DFT results

Crystal & Symmetry & System & Method & Remark & Result & measured \\
\hline
monoclinic ordered In$_{0.75}$Al$_{0.25}$As & Cm, No. 8 & sheared by +1.5% between the [001] and [010] axes & CHGNet 0.3.0 (machine-learned potential) & - & strain energy per atom 0.062 meV per atom; τ 0.015 GPa & - \\
S$_8$Sn$_3$V & - & free-standing 2D crystal & DFT-PBEsol & doubtful & WF 6.07 eV & - \\
trigonal CdMnS$_2$ & P3m1, No. 156 & in the CdMnSe$_2$ lattice & DFT (LDA) & - & maximum atom-resolved spin moment 4.772 Bohr magnetons & - \\
rhombohedral AuF$_2$H$_2$Lu & R3m, No. 160 & - & SevenNet-0+D3(BJ) (machine-learned potential) & doubtful: it relaxed to a cell whose proportions differ from the given one's by over 8% & volume 15.8 A^3/atom & - \\
cubic AlSb & F-43m, No. 216 & (001)-plane biaxial strain: +3% & PW91 & - & hole conductivity effective mass (directional harmonic mean) 0.145 m0 & unstrained AlSb (zincblende, F-43m): hole mass = 0.4 m_e (300 K) \\
cubic Cl$_6$K$_2$Te & - & at 2 gigapascals & DFT-PBEsol & - & length of lattice vector a 9.753 Å; density 2.997 g/cm^3; nearest-neighbor distance averaged over all atoms 2.721 Å; minimum first-shell distance around Te 2.513 Å; longest Te bond length in the first coordination shell 2.513 Å; volume strain ε$_V$ -9.408 % & Cl6K2Te (K2PtCl6 type (J1_1), Fm-3m) at ambient pressure: a = 10.16 Å; Cl6K2Te (phase not stated) at ambient pressure: density = 2.68 g/cm³ \\
trigonal C$_5$GeSn$_6$ & P3m1, No. 156 & - & DFT (LDA) & doubtful & N(E) within ~0.4 eV of E$_F$ 0.157 states/eV per atom & - \\
rock-salt PbSe & Fm-3m & -0.5% biaxial strain in the (111) plane & LAK & - & calculated E$_g$^dir 1.161 eV & unstrained PbSe (rocksalt, Fm-3m): smallest direct gap = 0.29 eV (300 K) \\
Ca2MgMn2O7 & I4/mmm & - & PBE+U & - & volume 11.2 A^3/atom & - \\
MgO & Fm-3m & -0.75% uniaxial strain along [110] & GLLB-SC & - & hole conductivity effective mass (directional harmonic mean) 0.963 m0 & - \\
hexagonal HgTe & P6$_4$22, No. 181 & - & DFT-PBE & - & density 8.277 g/cm^3; nearest-neighbor distance averaged over all atoms 2.913 Å; length of lattice vector a 4.680 Å; lattice parameter c 10.41 Å; mean distance d$_{avg}$ of the 4 nearest atoms from the Hg site 2.913 Å & HgTe (F-43m): density = 8.17 g/cm³ \\
orthorhombic ordered W$_{0.75}$Mo$_{0.25}$Se$_{1.5}$Te$_{0.5}$ & Pmm2, No. 25 & uniaxially strained by -2% along [001] & PBE+D3(BJ) & - & volume 20.7 A^3/atom & - \\
defect chalcopyrite ZnGa2S4 & I-4 & - & SCAN & - & average electron effective mass 0.25 m0 & - \\
InGaO2 & P63/mmc & - & vdW-DF-cx & - & volume 13.0 A^3/atom & - \\
monoclinic ordered Ga$_{0.6}$Al$_{0.4}$P$_{0.4}$Sb$_{0.6}$ & Cm, No. 8 & in the Ga$_3$Al$_2$As$_2$Sb$_3$ lattice & DFT-PBEsol & - & nearest-neighbor distance averaged over all atoms 2.495 Å; mean distance d$_{avg}$ of the 4 nearest atoms from the P site 2.445 Å & - \\
monoclinic ordered Cd$_{0.5}$Mg$_{0.5}$Se & Cm, No. 8 & - & MACE-MPA-0 (machine-learned potential) & - & formation enthalpy -0.95 eV atom⁻¹ & - \\
rhombohedral ordered InP$_{0.2}$As$_{0.2}$Sb$_{0.6}$ & R3m, No. 160 & - & PET-OMat-S (machine-learned potential) & - & formation enthalpy -0.12 eV atom⁻¹ & - \\
cubic BaCaFeH$_6$ & F-43m, No. 216 & - & DFT (LDA) & - & volume 11.1 A^3/atom & - \\
rhombohedral Au$_2$Ba$_3$ & R-3, No. 148 & (0001)-plane biaxial strain: -1% & DFT-PBEsol & - & ε$_{zz}$ (z normal to the (0001) plane) 1.087 % & - \\
MoPtS4 & P2/m & - & PBE+D3(BJ) & - & lowest zone-center optical phonon frequency (negative if imaginary) -71.90 cm^-1 & - \\
trigonal HgMg$_5$S$_6$ & P3m1, No. 156 & - & PET-OMat-S (machine-learned potential) & - & bulk modulus B$_0$ 54 GPa & - \\
CaI$_2$ & - & free-standing 2D crystal & hybrid DFT (HSE06) & - & calculated band gap 4.99 eV & - \\
cubic MnS & Fm-3m, No. 225 & - & DFT-PBEsol & not the ground state & density 4.724 g/cm^3; nearest-neighbor distance averaged over all atoms 2.482 Å; length of lattice vector a 4.964 Å; mean distance d$_{avg}$ of the 6 nearest atoms from the S site 2.482 Å & density = 4.05 g/cm³ (298 K), a = 5.23 Å (α, cubic) \\
MnCl2 & - & sheet & MACE-MPA-0+D3(BJ) (machine-learned potential) & - & mean 2D Young's modulus 24.71 N/m & - \\